DFT results

Compound  Case  Theory  Remark  Result
amorphous SiO$_{2}$ surface with an OH density of 4.1 nm⁻²  tris(cyclopentadienyl)lanthanum adsorbed, surface cell area 1.45 nm²  transition-state theory on ωB97M-V//r2SCAN+rVV10  not checked against measurements; one patch of a glass that a learned potential made; the slab has a lower form  Arrhenius E$_{a}$ for molecular desorption at 250 °C 1.47 eV; base-10 logarithm of the rate constant for desorption of the intact molecule in s⁻¹ at 150 °C 0.4; base-10 logarithm of the rate constant for desorption of the intact molecule in s⁻¹ at 250 °C 3.8; base-10 logarithm of the rate constant for desorption of the intact molecule in s⁻¹ at 350 °C 6.0; base-10 logarithm of the rate constant for desorption of the intact molecule in s⁻¹ at 450 °C 7.6
dissociation of adsorbed Si$_{2}$H$_{6}$ into adsorbed SiH$_{3}$SiH$_{2}$ and H on (CH$_{3}$)$_{3}$CN-precovered Mo(110) (1.7 (CH$_{3}$)$_{3}$CN per nm²)  supercell area of 1.75 nm²  RPBE//rev-vdW-DF2  the saddle is mainly another motion than the bond's breaking  activation barrier for the back reaction starting from separately adsorbed products 2.93 eV; transition-state energy relative to the gas-phase reactant 0.59 eV